First-principles data

LDA run on AlBN2 (No. 189) finished: calculated bandgap energy = 2.50 eV